Computed values

When Y2NiAl4Si2(001) surface (I4/mmm, #139) (9.5 Å film) is calculated with DFT (LDA), the work function is 3.03 eV.
When a neutral Se vacancy (next to 6 In) in In5GaTe4Se2 (P3m1) (36-atom cell) is calculated with DFT-PBEsol, the density of electronic states g(E) within roughly 0.4 eV on either side of the Fermi level is 0.351 states/eV per atom.
When ScPdP(001) surface (Pnma, #62) (11.2 Å film) is calculated with vdW-DF-C09 (remark: doubtful: it includes the strain energy of another functional's geometry), the surface energy is 2.23 J/m².
We ran DFT-HSE06 on a neutral Al-on-Y antisite in YSc2AlN4 (R-3m) (32-atom cell, from the pure elements) (remark: doubtful: it includes the strain energy of another functional's geometry) and found that its formation enthalpy is 1.90 eV.
When the (100) surface of InAlPAs (Pmn21) (8.2 Å film) is calculated with WC, the valence band maximum below the vacuum level is 5.41 eV.
When a neutral Ba interstitial in Ba4SrAu2O8 (I4/mmm) (30-atom cell) is calculated with DFT-r2SCAN, the computed largest gap near E_F is 1.100 eV and the computed occupied-unoccupied gap is 0.035 eV.
We ran DFT-PBEsol on BaZrO3 (R-3) and found that its computed band gap E_g is 4.35 eV. In experiments on BaZrO3 (cubic perovskite, Pm-3m), the band gap is 5.33 eV.
When Ba3Ge4(010) surface (Immm, #71) (12.4 Å film) is calculated with PET-MAD-S 1.6 (machine-learned potential), the surface energy is 0.91 J/m².
When YLuO3 (Cm) is calculated with revPBE0, the computed largest gap near E_F is 6.491 eV and the computed occupied-unoccupied gap is 6.491 eV.
When a neutral Zr-on-Sn antisite defect (Zr_Sn) in ZrAuInSn (Pmmm, #47) (32-atom cell) is calculated with DFT-HSE06, the density of electronic states g(E) within roughly 0.4 eV on either side of the Fermi level is 0.382 states/eV per atom.
When an I atom occupying a Te lattice site (I_Te) (site 1 of 2) in NbMo3Se6Te2 (P3m1, #156) (1 in 8) is calculated with r²SCAN+rVV10, the a is 3.403 angstrom, the unit cell dimension c is 26.54 angstrom, the average nearest-neighbor distance at the 3-coordinate dopant site is 2.776 angstrom and the ΔV/V (per-atom volumes) is -0.111 %.
When a Ge atom occupying a C lattice site (Ge_C) in HfZrCS (P-6m2, #187) (1 in 8) is calculated with vdW-DF-cx, the density of electronic states g(E) within roughly 0.4 eV on either side of the Fermi level is 0.237 states/eV per atom.
When CoPt (I41/amd, #141) is calculated with DFT-HSE06 (remark: doubtful: it includes the strain energy of another functional's geometry), the E_f is -0.26 eV atom⁻¹. Experimentally, CoPt (P4/mmm) has a formation enthalpy of -26.8 kJ/mol (ordered).
We ran DFT-PBEsol on ZrTaN3 (Pnma, #62) and found that its Hill shear modulus is 135.2 GPa, its Young's modulus E in the Hill approximation is 349.1 GPa, its polycrystalline Poisson's ratio ν (Hill average) is 0.291, its v_L (polycrystal) is 6.797 km/s, its transverse elastic wave velocity in the polycrystal is 3.691 km/s and its Θ_D (elastic) is 559.7 K.
When a neutral K vacancy defect (Vac_K) (site 2 of 2) in K2SnTeO6 (R3, #146) (40-atom cell, from the pure elements) is calculated with rSCAN (remark: doubtful: it includes the strain energy of another functional's geometry), the formation enthalpy is 5.09 eV.
We ran mBEEF on In9GaPb2 (Pmmm, #47) (remark: doubtful: the k-mesh, or the interpolation on it, may be too coarse) and found that its density of electronic states g(E) within roughly 0.4 eV on either side of the Fermi level is 0.383 states/eV per atom.
When HgZnS2(11-20) surface (R3m, #160) (5.9 Å film) is calculated with DFT-HSE06, the computed direct gap E_g,dir is 2.509 eV.
When Ag substituting for Cd in CdSnPSb (Cc) (25% Ag) is calculated with DFT-PBEsol, the computed occupied-unoccupied gap is 0.000 eV.
We ran r²SCAN+SOC on Mg2Sc2Ag3(10-11) surface (R-3m, #166) (8.1 Å film) and found that its surface energy is 1.14 J/m².
When a neutral S vacancy defect (Vac_S) (site 2 of 2) in CsAcS2 (R3m, #160) (28-atom cell, from the pure elements) is calculated with DFT-PBEsol (remark: doubtful), the formation enthalpy is 4.71 eV.
When a Ge atom occupying a Sb lattice site (Ge_Sb) in Y2SbTe (P4/mmm, #123) (1 in 8) is calculated with DFT-HSE06, the density of electronic states g(E) within roughly 0.4 eV on either side of the Fermi level is 0.288 states/eV per atom.
When SiGeS2Se2 (P21, #4) is calculated with rev-vdW-DF2, the CBM effective mass is 0.80 m₀.
We ran BEEF-vdW on the (10-11) surface of Pt4Ag (R-3m) (7.2 Å film) and found that its density of electronic states g(E) within roughly 0.2 eV on either side of the Fermi level is 1.363 states/eV per atom.
We ran PET-OMAD-S (machine-learned potential) on Li4Si2Se5S (Cm) and found that its Hill shear modulus is 12.38 GPa, its Young's modulus E in the Hill approximation is 32.91 GPa, its largest normal-mode wavenumber at the simulation cell's Brillouin-zone center is 470.5 cm^-1, its alloy formation enthalpy from the Cmc21 parent compounds Li2SiS3 and Li2SiSe3 is 4.599 meV atom⁻¹, its polycrystalline Poisson's ratio ν (Hill average) is 0.330 and its v_L (polycrystal) is 3.892 km/s.